Relaxed structures from a DFT study of an O dangling bond (backed by one Al and one H) near the interface of amorphous Al2O3 on monolayer WSe2

They can include metastable forms and reference structures, such as a clean host or a free molecule. Learned potentials proposed many of the starting structures, and made any amorphous part.

A reaction's end (Al64H8O100Se32W16), relaxed in r2SCAN+rVV10:
220
Lattice="13.1978 0 0 0 11.4296 0 0 0 19.3007" pbc="T T T"
Se 3.874 6.512 1.543
Se 5.528 9.399 1.54
Se 0.581 0.816 1.638
Se 3.877 0.828 1.564
Se 7.188 0.836 1.574
Se 10.481 0.843 1.612
Se 2.213 3.673 1.575
Se 5.529 3.671 1.579
Se 8.827 3.694 1.615
Se 12.109 3.713 1.638
Se 0.557 6.531 1.588
Se 7.187 6.525 1.561
Se 10.473 6.559 1.622
Se 2.218 9.387 1.553
Se 8.837 9.404 1.568
Se 12.118 9.406 1.584
W 3.868 2.728 3.245
W 2.232 5.578 3.234
W 5.526 5.586 3.23
W 0.574 8.443 3.238
W 3.88 8.422 3.198
W 7.17 8.44 3.212
W 2.253 11.286 3.239
W 5.528 11.302 3.225
W 0.581 2.749 3.274
W 7.176 2.729 3.261
W 10.472 2.745 3.289
W 8.819 5.597 3.27
W 12.117 5.601 3.289
W 10.476 8.461 3.262
W 8.82 11.301 3.251
W 12.123 11.294 3.274
Se 0.604 0.82 4.903
Se 3.889 0.818 4.909
Se 7.164 0.816 4.914
Se 10.466 0.82 4.932
Se 2.238 3.692 4.93
Se 5.517 3.687 4.913
Se 8.808 3.691 4.946
Se 0.592 6.539 4.913
Se 3.879 6.535 4.888
Se 7.157 6.556 4.906
Se 10.465 6.565 4.939
Se 2.254 9.364 4.879
Se 5.51 9.384 4.869
Se 8.795 9.386 4.893
Se 12.135 9.394 4.929
Se 12.129 3.693 4.96
H 1.478 8.053 7.104
H 1.739 11.198 7.135
H 9.572 6.261 7.435
O 12.367 0.605 7.668
H 7.473 8.512 7.722
O 9.731 10.282 7.748
O 6.992 9.357 7.775
O 1.509 10.543 7.807
O 1.427 2.221 7.896
O 9.481 5.446 7.934
Al 10.649 0.417 8.031
O 1.367 7.665 7.983
O 6.893 6.135 8.129
O 4.251 7.515 8.099
O 9.12 1.146 8.215
O 6.637 0.458 8.301
O 11.682 3.249 8.341
O 7.089 3.399 8.308
O 12.061 6.019 8.329
O 12.167 8.985 8.329
O 4.305 1.941 8.388
Al 12.995 2.184 8.442
Al 8.054 10.89 8.356
O 4.412 4.742 8.519
Al 5.347 8.943 8.479
O 4.246 10.309 8.595
Al 13.026 10.583 8.589
Al 5.394 3.303 8.691
Al 12.902 7.406 8.706
Al 10.945 4.756 8.826
Al 7.965 4.968 8.806
Al 5.388 6.312 8.881
Al 5.075 0.42 8.976
Al 2.763 7.34 9.031
Al 10.593 9.45 9.035
Al 2.633 2.019 9.067
Al 8.275 2.344 9.101
Al 2.474 10.286 9.365
O 9.333 3.709 9.529
O 11.377 11.035 9.631
O 2.319 5.857 9.841
O 5.959 8.023 9.817
O 9.782 8.207 9.867
O 2.723 0.486 10.01
O 0.75 10.089 10.023
O 8.376 10.479 10.094
O 13.176 1.729 10.212
Al 3.616 4.62 10.181
O 2.918 8.678 10.209
O 2.487 3.193 10.417
O 5.3 3.382 10.52
O 0.135 7.424 10.461
O 7.747 1.74 10.639
O 10.659 5.503 10.644
O 4.93 5.922 10.64
O 5.117 0.623 10.72
O 7.611 5.023 10.654
Al 11.968 0.717 11.132
Al 1.021 5.974 11.11
Al 8.537 8.955 11.108
O 0.076 4.447 11.249
Al 9.244 4.431 11.233
Al 10.708 7.25 11.271
Al 8.568 0.277 11.437
Al 0 9.202 11.372
Al 6.156 1.809 11.543
Al 0.921 2.785 11.497
Al 5.764 7.656 11.494
O 10.252 0.918 11.644
Al 6.035 4.744 11.582
Al 3.538 0.603 11.656
O 11.472 8.851 11.695
O 9.093 7.45 11.968
Al 3.013 8.666 11.998
O 6.91 8.924 12.02
O 10.455 3.464 12.148
Al 11.741 4.714 12.162
O 12.65 10.826 12.233
O 3.622 10.355 12.402
O 1.886 1.006 12.534
O 2.035 6.202 12.477
O 1.329 8.859 12.541
O 9.087 10.082 12.478
O 7.073 0.424 12.552
O 12.57 1.839 12.63
O 6.621 3.284 12.64
O 6.459 6.352 12.635
O 11.691 6.468 12.643
O 4.399 7.787 12.632
O 4.329 1.88 12.791
O 4.535 4.765 13.018
O 1.812 3.457 13.059
O 8.766 5.099 13.118
Al 10.847 9.995 13.06
Al 10.609 1.913 13.211
Al 8.121 6.738 13.158
Al 0.334 0.5 13.464
Al 7.39 9.651 13.6
Al 2.65 5.111 13.713
O 8.753 2.193 13.771
O 12.239 4.281 13.817
Al 5.022 6.466 13.803
Al 2.759 1.961 13.886
Al 5.221 3.211 13.909
Al 7.977 3.762 13.894
O 10.829 0.073 14.041
Al 7.529 0.994 14.138
Al 3.971 10.384 14.133
Al 11.836 7.063 14.276
O 7.919 8.031 14.348
Al 1.208 8.967 14.281
Al 0.507 3.56 14.372
O 11.001 8.684 14.364
O 5.601 9.962 14.624
O 0.523 10.547 14.696
O 0.962 1.864 14.846
O 3.59 6.195 14.832
O 2.906 9.102 14.84
O 7.956 10.867 14.789
O 3.347 0.462 14.866
O 6.165 1.807 14.926
O 3.691 3.204 14.943
O 6.58 4.311 14.856
O 0.241 7.641 14.936
O 11.01 2.315 14.971
O 1.427 4.916 15.041
Al 11.236 4.059 15.312
O 5.873 6.96 15.449
O 11.126 5.945 15.463
Al 10.666 0.647 15.726
O 9.431 4.175 15.906
Al 7.592 7.64 16.088
Al 10.594 8.944 16.108
O 12.825 3.611 16.235
Al 4.427 6.437 16.344
O 8.99 1.203 16.409
Al 5.792 10.15 16.404
O 12.274 0.513 16.529
O 9.441 7.708 16.521
O 9.957 10.475 16.535
Al 0.224 10.57 16.521
Al 8.266 10.91 16.542
Al 3.238 0.534 16.641
Al 0.3 1.865 16.638
Al 6.658 4.702 16.56
Al 6.115 1.767 16.701
Al 3.666 3.494 16.702
Al 0.916 4.809 16.729
Al 9.687 5.936 16.66
Al 3.059 8.968 16.658
Al 0.216 7.806 16.761
O 7.21 9.219 16.824
O 7.802 5.982 16.88
O 12.183 9.072 16.873
Al 9 2.824 17.013
O 4.889 4.804 16.99
O 1.373 9.174 16.999
O 4.092 10.398 16.964
O 6.626 0.153 17.084
O 1.53 0.513 17.086
O 4.366 1.879 17.155
O 7.187 3.107 17.257
O 2.085 3.651 17.338
O 3.78 7.615 17.362
O 0.396 6.271 17.469
O 10.533 5.474 18.134
O 10.27 2.873 18.214
H 11.449 5.777 18.187
H 11.841 2.436 18.324
O 12.848 2.29 18.357
H 10.455 3.835 18.386
H 13.033 1.622 19.04

A reaction's end (Al64H8O100Se32W16), relaxed in r2SCAN+rVV10:
220
Lattice="13.1978 0 0 0 11.4296 0 0 0 19.3007" pbc="T T T"
Se 3.96 6.619 1.534
Se 2.302 9.501 1.543
Se 5.612 9.505 1.526
Se 0.675 0.917 1.605
Se 3.957 0.932 1.556
Se 7.271 0.942 1.56
Se 10.568 0.942 1.598
Se 2.301 3.778 1.57
Se 5.613 3.776 1.567
Se 8.909 3.8 1.603
Se 12.195 3.82 1.638
Se 0.646 6.641 1.583
Se 7.273 6.629 1.551
Se 10.56 6.666 1.611
Se 8.922 9.508 1.556
Se 12.204 9.515 1.574
W 3.957 2.833 3.236
W 7.259 2.834 3.248
W 2.32 5.684 3.226
W 5.612 5.69 3.22
W 3.964 8.533 3.186
W 7.254 8.545 3.199
W 0.663 8.556 3.229
W 2.329 11.397 3.234
W 5.612 11.408 3.212
W 8.904 11.406 3.236
W 0.671 2.838 3.264
W 10.55 2.842 3.274
W 8.907 5.702 3.259
W 12.202 5.712 3.281
W 10.56 8.566 3.252
W 12.217 11.406 3.258
Se 0.685 0.923 4.906
Se 3.975 0.924 4.899
Se 7.249 0.921 4.901
Se 10.549 0.92 4.919
Se 2.323 3.792 4.919
Se 5.604 3.792 4.904
Se 8.893 3.792 4.933
Se 12.213 3.792 4.942
Se 3.967 6.643 4.876
Se 0.683 6.651 4.898
Se 7.243 6.662 4.894
Se 10.548 6.671 4.934
Se 2.341 9.475 4.872
Se 5.594 9.491 4.855
Se 8.877 9.492 4.879
Se 12.22 9.505 4.916
H 1.428 7.592 7.034
H 1.728 11.169 7.13
H 9.558 6.241 7.439
O 12.355 0.579 7.676
H 7.458 8.484 7.737
O 6.978 9.33 7.787
O 9.718 10.267 7.762
O 1.494 10.533 7.818
O 1.412 2.216 7.909
O 9.466 5.426 7.938
O 1.341 7.617 8
Al 10.637 0.401 8.052
O 6.874 6.112 8.134
O 4.231 7.487 8.115
O 9.105 1.127 8.225
O 6.621 0.434 8.306
O 11.658 3.218 8.344
O 7.073 3.377 8.317
O 12.046 5.989 8.338
O 12.143 8.957 8.343
O 4.29 1.915 8.399
Al 12.98 2.161 8.449
Al 8.039 10.868 8.364
O 4.396 4.716 8.531
Al 5.331 8.916 8.49
O 4.231 10.282 8.607
Al 13.014 10.552 8.586
Al 5.378 3.277 8.7
Al 12.877 7.379 8.726
Al 10.926 4.728 8.831
Al 7.949 4.948 8.811
Al 5.371 6.286 8.891
Al 5.06 0.395 8.985
Al 2.742 7.309 9.047
Al 10.575 9.432 9.05
Al 2.616 1.994 9.077
Al 8.259 2.323 9.11
Al 2.456 10.261 9.367
O 9.317 3.69 9.535
O 11.361 11.016 9.644
O 5.945 7.998 9.828
O 2.313 5.826 9.868
O 9.762 8.188 9.88
O 2.705 0.46 10.02
O 0.73 10.062 10.027
O 8.356 10.459 10.105
O 13.158 1.71 10.222
Al 3.606 4.589 10.197
O 2.892 8.65 10.217
O 2.474 3.164 10.431
O 5.282 3.359 10.53
O 0.118 7.402 10.476
O 7.729 1.72 10.648
O 5.1 0.599 10.73
O 7.595 5.002 10.662
O 10.641 5.483 10.654
O 4.919 5.898 10.651
Al 11.951 0.696 11.141
Al 1.006 5.951 11.124
Al 8.514 8.934 11.119
Al 9.228 4.411 11.241
O 0.058 4.427 11.26
Al 10.686 7.23 11.284
Al 8.549 0.256 11.448
Al 13.179 9.183 11.381
Al 0.903 2.765 11.502
Al 5.745 7.63 11.504
Al 6.137 1.785 11.553
Al 6.022 4.721 11.59
Al 3.519 0.575 11.665
O 10.234 0.896 11.655
O 11.453 8.83 11.707
O 9.071 7.428 11.98
Al 2.989 8.637 12.008
O 6.888 8.9 12.033
O 10.437 3.443 12.157
Al 11.722 4.694 12.172
O 12.632 10.806 12.242
O 3.605 10.326 12.409
O 1.869 0.975 12.548
O 2.011 6.188 12.495
O 9.066 10.06 12.489
O 7.054 0.405 12.563
O 12.553 1.819 12.643
O 6.439 6.326 12.649
O 4.378 7.761 12.642
O 1.307 8.841 12.554
O 6.6 3.263 12.651
O 11.666 6.447 12.657
O 4.309 1.857 12.801
O 4.509 4.741 13.028
O 1.793 3.431 13.064
O 8.746 5.077 13.131
Al 10.825 9.973 13.072
Al 10.589 1.893 13.221
Al 8.101 6.715 13.17
Al 0.314 0.475 13.476
Al 7.367 9.625 13.613
Al 2.635 5.086 13.715
O 8.731 2.173 13.781
O 12.22 4.262 13.829
Al 5.002 6.441 13.815
Al 2.739 1.933 13.895
Al 5.197 3.187 13.919
Al 7.953 3.741 13.904
O 10.81 0.052 14.052
Al 7.509 0.972 14.149
Al 3.952 10.354 14.14
Al 11.813 7.042 14.29
Al 1.183 8.947 14.294
Al 0.485 3.53 14.372
O 7.896 8.006 14.361
O 10.977 8.662 14.377
O 5.582 9.933 14.633
O 0.495 10.525 14.712
O 3.567 6.171 14.841
O 7.933 10.843 14.799
O 3.335 0.435 14.872
O 0.945 1.842 14.858
O 6.143 1.785 14.936
O 6.554 4.289 14.867
O 2.882 9.078 14.852
O 10.989 2.296 14.979
O 3.664 3.178 14.956
O 1.412 4.886 15.04
O 0.218 7.619 14.951
Al 11.215 4.038 15.323
O 11.105 5.924 15.479
O 5.849 6.934 15.465
Al 10.647 0.629 15.736
O 9.41 4.154 15.919
Al 7.57 7.616 16.102
Al 10.571 8.923 16.122
O 12.804 3.593 16.247
O 8.965 1.182 16.414
Al 4.4 6.413 16.354
Al 5.772 10.125 16.413
O 12.252 0.504 16.546
O 9.419 7.684 16.536
O 9.937 10.456 16.545
Al 0.202 10.555 16.542
Al 3.221 0.503 16.645
Al 6.627 4.681 16.571
Al 8.245 10.89 16.553
Al 6.089 1.745 16.711
Al 0.29 1.838 16.659
Al 3.626 3.464 16.716
Al 0.892 4.797 16.714
Al 9.662 5.911 16.674
Al 3.035 8.944 16.671
Al 0.193 7.787 16.776
O 7.19 9.196 16.836
O 7.776 5.957 16.893
O 12.159 9.051 16.889
Al 8.974 2.802 17.021
O 4.851 4.776 17.001
O 1.349 9.152 17.014
O 4.075 10.369 16.974
O 6.602 0.132 17.092
O 1.517 0.483 17.082
O 4.338 1.855 17.166
O 7.161 3.086 17.267
O 2.03 3.608 17.353
O 3.747 7.585 17.373
O 0.38 6.248 17.477
O 10.249 2.843 18.218
O 10.502 5.448 18.153
H 11.41 5.773 18.214
H 11.797 2.353 18.345
O 12.798 2.159 18.397
H 10.436 3.805 18.388
H 13.192 2.877 18.913

A reaction's end (Al64H8O100Se32W16), relaxed in r2SCAN+rVV10:
220
Lattice="13.1978 0 0 0 11.4296 0 0 0 19.3007" pbc="T T T"
Se 3.881 0.815 1.526
Se 7.197 0.825 1.542
Se 2.227 3.662 1.544
Se 5.54 3.66 1.545
Se 0.564 6.515 1.549
Se 3.884 6.503 1.507
Se 7.195 6.513 1.531
Se 2.223 9.38 1.51
Se 5.537 9.387 1.504
Se 8.844 9.392 1.536
Se 12.123 9.395 1.544
Se 0.578 0.807 1.552
Se 10.487 0.831 1.569
Se 8.831 3.684 1.584
Se 12.114 3.684 1.575
Se 10.481 6.543 1.591
W 0.583 2.721 3.219
W 3.88 2.714 3.207
W 7.183 2.718 3.23
W 10.48 2.731 3.246
W 2.24 5.57 3.196
W 5.532 5.574 3.198
W 8.827 5.584 3.24
W 12.127 5.576 3.247
W 0.581 8.433 3.195
W 3.886 8.415 3.16
W 7.177 8.428 3.18
W 10.484 8.447 3.228
W 2.241 11.282 3.192
W 5.534 11.289 3.189
W 8.829 11.289 3.219
W 12.14 11.289 3.226
Se 2.256 9.362 4.835
Se 5.514 9.373 4.834
Se 0.609 0.811 4.865
Se 3.887 0.805 4.865
Se 7.17 0.803 4.88
Se 10.479 0.807 4.896
Se 2.239 3.674 4.88
Se 5.522 3.675 4.881
Se 8.819 3.677 4.913
Se 12.142 3.67 4.912
Se 0.602 6.531 4.87
Se 3.884 6.528 4.853
Se 7.163 6.544 4.874
Se 10.478 6.548 4.904
Se 8.804 9.371 4.86
Se 12.147 9.388 4.885
H 1.444 7.601 7.033
H 1.793 11.127 7.076
H 9.565 6.22 7.407
O 12.372 0.601 7.659
H 7.452 8.545 7.698
O 9.706 10.284 7.716
O 6.973 9.388 7.788
O 1.536 10.544 7.8
Al 10.634 0.42 7.939
O 1.414 2.21 7.945
O 9.473 5.435 7.952
O 1.349 7.612 7.998
O 4.24 7.528 8.122
O 9.128 1.158 8.226
O 6.892 6.156 8.158
O 6.652 0.502 8.317
O 11.666 3.244 8.348
O 7.087 3.418 8.345
O 12.157 8.972 8.3
O 4.308 1.958 8.418
O 12.049 6.005 8.379
Al 8.048 10.91 8.365
Al 12.978 2.183 8.456
Al 5.334 8.96 8.498
Al 13.041 10.554 8.519
O 4.403 4.763 8.554
O 4.251 10.34 8.619
Al 5.391 3.326 8.724
Al 12.887 7.397 8.728
Al 7.959 4.986 8.837
Al 10.924 4.744 8.859
Al 5.385 6.331 8.907
Al 5.095 0.444 8.997
Al 10.58 9.45 8.988
Al 2.641 2.025 9.092
Al 8.276 2.351 9.119
Al 2.754 7.345 9.053
Al 2.476 10.315 9.368
O 9.339 3.713 9.568
O 11.35 11.023 9.589
O 5.944 8.052 9.842
O 2.338 5.887 9.926
O 9.812 8.241 9.899
O 0.725 10.114 9.995
O 2.718 0.501 10.062
O 8.381 10.503 10.105
Al 3.635 4.633 10.233
O 2.894 8.703 10.21
O 13.111 1.767 10.268
O 2.466 3.216 10.417
O 0.121 7.46 10.485
O 5.286 3.409 10.552
O 5.144 0.64 10.738
O 7.762 1.754 10.668
O 7.619 5.046 10.678
O 10.645 5.522 10.69
O 4.954 5.943 10.668
Al 11.915 0.641 11.009
Al 8.533 8.989 11.13
Al 1.016 6.018 11.167
Al 9.239 4.433 11.278
O 0.066 4.492 11.304
Al 10.713 7.295 11.294
Al 0.006 9.247 11.377
Al 8.575 0.301 11.461
Al 0.907 2.848 11.472
Al 5.759 7.65 11.516
Al 6.167 1.826 11.6
Al 6.057 4.753 11.623
Al 3.581 0.592 11.692
O 10.299 0.942 11.677
O 11.49 8.916 11.766
O 9.1 7.496 11.998
Al 3.028 8.693 11.996
O 6.903 8.937 12.038
O 10.49 3.467 12.181
Al 11.719 4.769 12.205
O 12.688 10.946 12.195
O 3.699 10.334 12.403
O 1.341 8.9 12.539
O 9.087 10.127 12.487
O 7.094 0.445 12.593
O 1.986 6.195 12.566
O 4.374 7.771 12.645
O 1.992 0.898 12.669
O 6.659 3.308 12.67
O 6.453 6.364 12.671
O 11.689 6.525 12.654
O 4.391 1.88 12.809
O 12.822 2.046 12.847
O 1.885 3.397 13.023
O 4.537 4.771 13.031
O 8.787 5.125 13.119
Al 10.805 10.03 13.114
Al 8.116 6.758 13.167
Al 10.6 1.937 13.265
Al 0.405 0.478 13.46
Al 7.341 9.664 13.628
O 8.792 2.215 13.77
Al 2.588 5.05 13.763
Al 4.971 6.448 13.822
Al 2.845 1.952 13.927
Al 5.278 3.246 13.928
O 12.196 4.375 13.894
Al 8.087 3.821 14.045
O 10.859 0.132 14.075
Al 0.41 3.364 14.132
Al 3.992 10.366 14.142
Al 7.577 1.016 14.18
Al 11.776 7.114 14.287
Al 1.215 8.942 14.286
O 7.898 8.041 14.366
O 10.953 8.738 14.41
O 5.622 9.951 14.633
O 0.506 10.521 14.693
O 2.914 9.096 14.848
O 7.968 10.858 14.802
O 3.437 0.454 14.901
O 6.201 1.832 14.947
O 6.584 4.349 14.874
O 3.53 6.133 14.882
O 0.201 7.636 14.925
O 1.02 1.915 15.036
O 11.072 2.368 15.027
O 3.733 3.217 14.96
O 1.285 4.73 14.987
Al 11.141 4.153 15.316
O 10.96 6.025 15.427
O 5.811 6.99 15.457
Al 10.701 0.696 15.789
O 9.279 4.162 15.764
Al 7.539 7.673 16.095
Al 10.559 8.987 16.159
O 8.948 1.234 16.326
Al 4.393 6.427 16.377
Al 5.803 10.155 16.416
Al 0.215 10.481 16.529
O 12.312 0.467 16.594
O 12.497 3.962 16.559
Al 6.641 4.721 16.579
O 9.382 7.787 16.581
O 9.968 10.537 16.593
Al 8.266 10.937 16.553
Al 3.307 0.483 16.664
Al 6.098 1.78 16.714
Al 3.686 3.525 16.716
Al 0.908 4.858 16.685
Al 9.61 6.025 16.674
Al 3.06 8.947 16.677
Al 0.46 1.621 16.762
Al 0.194 7.791 16.753
O 7.767 6.019 16.879
O 12.165 9.055 16.887
O 7.205 9.24 16.854
Al 8.922 2.841 16.979
O 4.907 4.82 17.023
O 1.364 9.111 16.969
O 4.127 10.351 16.991
O 6.62 0.17 17.092
O 1.625 0.296 17.086
O 4.35 1.886 17.179
O 7.141 3.126 17.274
H 12.327 3.48 17.408
O 2.169 3.875 17.381
O 3.762 7.601 17.402
O 0.44 6.303 17.478
O 10.44 5.485 18.107
O 10.12 2.851 18.191
H 11.369 5.741 18.153
O 0.136 2.382 18.295
H 10.358 3.762 18.448
H 0.896 2.889 18.61

A reaction's end (Al64H8O100Se32W16), relaxed in HSE06+D3(BJ):
220
Lattice="13.1978 0 0 0 11.4296 0 0 0 19.3007" pbc="T T T"
Se 0.696 0.881 1.643
Se 3.984 0.893 1.6
Se 7.296 0.901 1.607
Se 10.59 0.902 1.643
Se 2.329 3.738 1.613
Se 5.641 3.736 1.614
Se 0.671 6.599 1.627
Se 3.988 6.58 1.579
Se 7.3 6.587 1.597
Se 2.327 9.463 1.586
Se 5.638 9.465 1.574
Se 8.947 9.466 1.602
Se 12.229 9.474 1.618
Se 8.934 3.757 1.65
Se 12.222 3.777 1.681
Se 10.587 6.62 1.655
W 3.987 8.494 3.218
W 7.28 8.504 3.232
W 5.637 11.367 3.244
W 0.697 2.798 3.293
W 3.983 2.792 3.266
W 7.285 2.793 3.282
W 10.576 2.801 3.306
W 2.348 5.643 3.255
W 5.638 5.65 3.252
W 8.932 5.66 3.291
W 12.229 5.67 3.312
W 0.689 8.518 3.258
W 10.586 8.524 3.282
W 2.353 11.358 3.26
W 8.928 11.364 3.269
W 12.241 11.366 3.287
Se 0.71 0.883 4.919
Se 3.998 0.883 4.913
Se 7.273 0.879 4.919
Se 10.573 0.878 4.934
Se 2.349 3.753 4.935
Se 5.628 3.752 4.921
Se 0.713 6.614 4.911
Se 3.993 6.605 4.893
Se 7.268 6.621 4.912
Se 10.574 6.63 4.949
Se 2.366 9.44 4.888
Se 5.618 9.45 4.873
Se 8.904 9.45 4.899
Se 12.246 9.465 4.929
Se 8.919 3.751 4.951
Se 12.24 3.751 4.956
H 1.387 7.46 7.04
H 1.706 11.146 7.119
H 9.539 6.238 7.444
O 12.34 0.599 7.693
H 7.436 8.507 7.754
O 6.958 9.347 7.809
O 9.707 10.278 7.776
O 1.476 10.539 7.827
O 1.396 2.236 7.923
O 9.448 5.431 7.947
O 1.32 7.599 7.995
Al 10.626 0.405 8.059
O 6.859 6.112 8.149
O 4.213 7.493 8.114
O 9.1 1.138 8.229
O 6.614 0.445 8.321
O 7.064 3.382 8.322
O 12.015 6.024 8.347
O 4.281 1.928 8.397
O 11.663 3.252 8.358
O 12.134 8.978 8.36
Al 8.03 10.883 8.38
Al 12.967 2.181 8.462
O 4.385 4.721 8.528
Al 5.307 8.924 8.494
O 4.221 10.297 8.607
Al 13.001 10.571 8.599
Al 5.37 3.288 8.703
Al 12.862 7.397 8.739
Al 10.915 4.75 8.836
Al 7.934 4.952 8.821
Al 5.355 6.294 8.895
Al 5.049 0.408 8.985
Al 2.724 7.319 9.045
Al 2.608 2.01 9.075
Al 8.253 2.333 9.111
Al 10.568 9.452 9.065
Al 2.445 10.278 9.365
O 9.305 3.701 9.542
O 11.352 11.033 9.651
O 5.911 8.002 9.826
O 2.307 5.839 9.869
O 9.768 8.205 9.895
O 2.703 0.476 10.012
O 0.723 10.083 10.032
O 8.367 10.468 10.111
O 13.146 1.727 10.229
Al 3.597 4.6 10.188
O 2.877 8.668 10.204
O 2.466 3.179 10.426
O 5.276 3.363 10.524
O 0.115 7.412 10.481
O 7.729 1.723 10.644
O 4.907 5.894 10.645
O 5.09 0.612 10.727
O 7.586 5.005 10.664
O 10.633 5.495 10.66
Al 11.946 0.712 11.149
Al 1.003 5.959 11.126
Al 8.53 8.947 11.127
Al 9.221 4.428 11.242
O 0.052 4.44 11.264
Al 10.686 7.241 11.292
Al 8.552 0.268 11.446
Al 13.175 9.196 11.379
Al 6.138 1.79 11.536
Al 0.897 2.778 11.497
Al 5.742 7.644 11.499
Al 6.008 4.726 11.578
Al 3.511 0.595 11.656
O 10.23 0.913 11.656
O 11.456 8.84 11.715
O 9.072 7.438 11.981
Al 2.987 8.662 11.994
O 6.897 8.906 12.016
O 10.426 3.461 12.162
Al 11.715 4.703 12.173
O 12.624 10.819 12.24
O 3.596 10.346 12.393
O 7.054 0.411 12.547
O 1.859 0.993 12.532
O 2.009 6.183 12.49
O 1.308 8.851 12.541
O 9.069 10.074 12.488
O 12.543 1.828 12.64
O 6.587 3.262 12.631
O 6.426 6.339 12.63
O 4.37 7.776 12.62
O 11.659 6.453 12.658
O 4.295 1.869 12.789
O 4.509 4.745 13.011
O 1.786 3.437 13.055
O 8.721 5.087 13.114
Al 10.829 9.989 13.068
Al 10.584 1.908 13.217
Al 8.083 6.726 13.152
Al 0.311 0.493 13.464
Al 7.367 9.639 13.594
Al 2.631 5.086 13.706
O 8.721 2.185 13.772
O 12.214 4.267 13.825
Al 4.989 6.444 13.788
Al 2.73 1.948 13.875
Al 5.186 3.191 13.897
Al 7.929 3.743 13.864
O 10.805 0.068 14.041
Al 7.5 0.986 14.129
Al 3.944 10.375 14.12
Al 11.805 7.059 14.282
O 7.886 8.019 14.338
Al 1.18 8.963 14.277
Al 0.481 3.537 14.363
O 10.976 8.678 14.369
O 5.574 9.957 14.601
O 0.495 10.539 14.69
O 3.325 0.452 14.847
O 0.935 1.849 14.84
O 6.548 4.29 14.837
O 3.566 6.174 14.82
O 2.88 9.096 14.823
O 7.922 10.86 14.779
O 6.135 1.795 14.91
O 3.657 3.191 14.934
O 0.212 7.639 14.927
O 10.981 2.307 14.974
O 1.409 4.89 15.025
Al 11.214 4.05 15.316
O 5.847 6.935 15.428
O 11.107 5.936 15.47
Al 10.639 0.637 15.72
O 9.426 4.17 15.92
Al 7.567 7.63 16.073
Al 10.569 8.935 16.109
O 12.813 3.596 16.236
Al 4.406 6.424 16.324
O 8.967 1.19 16.402
Al 5.772 10.149 16.373
O 12.246 0.504 16.522
Al 6.631 4.693 16.533
O 9.414 7.696 16.51
O 9.927 10.465 16.525
Al 0.202 10.565 16.512
Al 8.24 10.904 16.526
Al 3.215 0.522 16.615
Al 0.27 1.837 16.634
Al 3.038 8.96 16.636
Al 6.087 1.761 16.68
Al 3.632 3.484 16.692
Al 0.9 4.81 16.699
Al 9.659 5.924 16.659
Al 0.194 7.801 16.747
O 7.179 9.212 16.802
O 7.773 5.973 16.854
O 12.161 9.064 16.87
O 4.073 10.389 16.935
Al 8.976 2.813 17.001
O 4.861 4.791 16.971
O 1.351 9.165 16.977
O 6.6 0.148 17.064
O 1.512 0.5 17.055
O 4.336 1.87 17.136
O 7.161 3.098 17.232
O 2.056 3.657 17.349
O 3.758 7.607 17.329
O 0.389 6.267 17.446
O 10.227 2.856 18.219
O 10.475 5.476 18.15
H 11.378 5.796 18.218
H 11.794 2.353 18.344
O 12.785 2.151 18.384
H 10.406 3.813 18.387
H 13.188 2.838 18.923
